| crystal | space group | system | functional | result |
|---|---|---|---|---|
| In4S3Te3 | C2/m | - | PBE+D3(BJ) | average volume per atom 27 Å3/atom |
| In3GaSe4 | Cm | +1.2% uniaxial strain along [010] | PET-OMat-S+D3(BJ) (machine-learned potential) | strain energy 0.712 meV/atom; uniaxial stress σ (positive in tension) 0.661 GPa |